Calculated properties

1. an O vacancy near the interface of orthorhombic Hf0.5Zr0.5O2(100) on amorphous Al2O3, 3.3 Å into the orthorhombic Hf0.5Zr0.5O2 from interface 1, at a site bonded to 1 Hf + 2 Zr: HSE06 (remark: one site in one model; a metastable level; this method missed its lab check) ε_vert(-1 → -2) − E_VBM(orthorhombic Hf0.5Zr0.5O2) 5.88 eV, E(q = -2, geometry of q = -1) − E(q = -2, relaxed geometry) 0.75 eV, ε_vert(-2 → -1) − E_VBM(orthorhombic Hf0.5Zr0.5O2) 4.32 eV, E(q = -1, geometry of q = -2) − E(q = -1, relaxed geometry) 0.82 eV, ΔQ between the relaxed geometries of charge states -1 and -2 3.9 amu^½ Å